Computed values

| formula | symmetry | case | theory | remark | result |
|---|---|---|---|---|---|
| self-trapped holes (a peroxide at charge +2) in amorphous In-Ga oxide (In:Ga = 3:1) | - | on atoms within a few Å of an O site at the top of the valence band, originally bonded to Ga at 2.03 Å, In at 2.08 Å, In at 2.08 Å, Fermi level at the conduction band minimum, against the perfect film | HISS | a learned potential made the glass; not checked against measurements, and a related check on crystals missed; one site in one model | defect formation energy, q = +2 3.15 eV |
| clean (-111) surface of monoclinic HfO2 | - | ordered monolayer of the phosphonic acid C4H11O3P (R-PO(OH)2 → RPO3H* + H*, R = butyl, H* on a surface anion), 4.58 × 10¹⁴ molecules/cm², 2 per cell | BEEF-vdW on rev-vdW-DF2 geometries | this kind of calculation missed its lab check; such changes were mostly too negative; a proton has passed between the heads, so the equation gives their average form | work function shift ΔΦ on coating (vacuum-level step, excluding band bending) -1.32 eV |
| silicon-doped HfO2 in the polar Pca2_1 phase, Si on 6.25% of cation sites | - | single-domain (111) epitaxial film at -2% in-plane biaxial strain, single Hf30Si2O64 SQS, 1 ∥ long axis, 3 ∥ polarization defined relative to the fluorite phase | DFT (LDA) | not checked against measurements | piezoelectric modulus e33 -2.22 C m⁻²; piezoelectric modulus e31 -1.50 C m⁻²; piezoelectric modulus e32 -1.80 C m⁻²; piezoelectric modulus e15 -0.24 C m⁻²; piezoelectric modulus e24 1.07 C m⁻² |
| gaseous GaH2(NEt2) | - | name: (diethylamido)dihydridogallium | ωB97M-V//ωB97X-D3(BJ) | - | IE_v 8.14 eV |
| aqueous cleavage of the Si-O bond of Si(OH)3-OCH3 (a cluster model of deposited SiO2) by HF2⁻ | - | 3 additional explicit water molecules, 1 M etchant, associative mechanism | ωB97M-V/SMD//B3LYP-D4 | this method missed its lab check | electronic energy of the product complex relative to the isolated reactants -77.9 kJ/mol |
| zinc-blende GaAs | F-43m | interstitial H, charge -1, no free-carrier scattering, 1e20 defects/cm³, 300 K, relaxation-time approximation | r2SCAN + T-matrix and Boltzmann transport | this method missed its lab check on dopants that give free carriers; the defect's scattering is probably a little low | phonon frequency at 50% thermal conductivity accumulation 1.4 THz; MFP below which phonons contribute 50% of the lattice thermal conductivity 200 nm |
| Ba-doped, O-deficient tetragonal Hf0.5Zr0.5O2 (P42/nmc) with Ba on 3.12% of cation sites and compensating vacancies on 1.56% of O sites | - | Zr16Hf15BaO63 SQS supercell, one configuration, matched to the polar phase's (111) plane at -2% biaxial strain, own lowest-energy orientation | DFT-r2SCAN | not checked against measurements; the tetragonal cell is distorted, and is tetragonal only on average | tr(ε∞)/3 4.76 |
| clean Rh(111) | - | reaction O2 → O* + O* (dissociative adsorption), slab model with a 0.99 nm² lateral cell | r2SCAN+rVV10 | r2SCAN+rVV10's magnetism here may be an artefact | zero-point correction to Ea from the adsorbed state -0.04 eV; ZPE contribution to the saddle-point energy relative to the separated reactants 0.01 eV; zero-point energy correction to the adsorption energy before reaction 0.04 eV; difference in zero-point energy between the product and the separated reactants (product minus reactants) 0.05 eV |
| aqueous oxidation of the Si-H bond of Si(NH2)3-H (a cluster model of hydrogen-rich nitride or polysilazane) by H2O2 | - | explicit solvation by 3 extra waters, 1 molar etchant, oxidation in more than one elementary step | DLPNO-CCSD(T)/CBS//B3LYP-D4 plus ωB97M-V/SMD solvation | this method missed its lab check; the vibrations don't confirm a saddle | ΔG_TS1 relative to the sum of the isolated reactants (Si–O bond making, T = 25 °C) 63.0 kJ/mol |
| ionizing collision of an electron with a free RuH2F molecule producing RuH2 + F⁺ + 2e | - | - | B2GP-PLYP-D3(BJ)//ωB97X-D3(BJ) | not checked against measurements; a species has a lower, rearranged form | thermodynamic threshold energy at 0 K 21.47 eV |
| beta-gallium(III) oxide | C2/m, monoclinic | gallium-site platinum (Pt_Ga), octahedrally coordinated Ga site, q = +1, defect density 1e20 cm⁻³, without phonon-carrier scattering | HSE06 (partly with r2SCAN force constants) + T-matrix and Boltzmann transport | the same calculation in r2SCAN missed its lab check on dopants that give free carriers; the defect's scattering is probably a little low | mean defect-induced phonon scattering rate at 1.5 THz 1.8 ns⁻¹; mean defect-induced phonon scattering rate at 2 THz 6.3 ns⁻¹; mean defect-induced phonon scattering rate at 3 THz 22 ns⁻¹; mean defect-induced phonon scattering rate at 4 THz 40 ns⁻¹; mean defect-induced phonon scattering rate at 6 THz 40 ns⁻¹ |
| decomposition of CHNH2* into CHNH* and H* over Si/Ti-terminated TiSi2(131) in the C54 phase (lattice constants ordered a < b < c) | - | - | r2SCAN+rVV10//rev-vdW-DF2 | not checked against measurements | ΔE of reaction with adsorbates at infinite separation -0.04 eV |